VPt12Pd3 [P4/mmm, No. 123]
functional: r²SCAN
unit-cell parameter a: 3.912 angstrom
cell length c: 15.70 angstrom

ScZrTi2P2 [I4mm, No. 107], neutral titanium vacancy (V_Ti), calculated in a cell of 30 atoms
functional: r²SCAN
density of states within about 0.4 eV of the Fermi energy: 0.703 states/eV per atom